Simulation summary

gaseous NCl2, name: nitrogen dichloride by PBE0-D3(BJ)//ωB97X-D3(BJ) (remark: not checked against measurements) => vertical ionization energy 10.32 eV, adiabatic ionisation potential (AIP) 10.10 eV, E(neutral) − E(anion) with both at the neutral equilibrium geometry 1.49 eV, AEA (anion consists of loosely bound fragments) 2.03 eV, negative-ion vertical detachment energy (ion made up of loosely held fragments) 4.02 eV
hydrogenated amorphous silicon nitride (a-SiN:H, 20 at.% H, Si44N62H26 supercell), one CO2 molecule, static structure, most stable location in one simulation box, center-to-nearest-atom distance in undisturbed glass: 2.26 Å, shortest contact: O···H 2.23 Å by r2SCAN+rVV10 (remark: the glass is a bond-switching model; for the intact gas, which may also react with the glass) => net Bader charge on the molecule -0.03 e, maximum bond length in the molecule 1.171 Å, maximum displacement magnitude among the glass matrix atoms 1.32 Å, glass strain energy 0.05 eV
anatase (TiO2), Ti-site Fe by r2SCAN with HSE06 band edges (remark: not converged with the cell's size; less sure for a partly filled d or f shell; a charge may not be stable; the host's gap is unsure; this method missed its lab check) => double acceptor level (−/2−) above Ev 3.38 eV, double acceptor level (−/2−) below Ec 0.25 eV
interstitial O at the asymmetric 52.2° grain boundary (3 -4 0)/(2 -11 10) (Σ75) in bcc W, site ranked 106 of 117 from the most stable by a learned potential, 0.66 solute atoms per nm² by RPBE (remark: not checked against measurements; it moved off that site as it relaxed) => E_seg relative to the most stable site in bulk W (negative if bound) -1.05 eV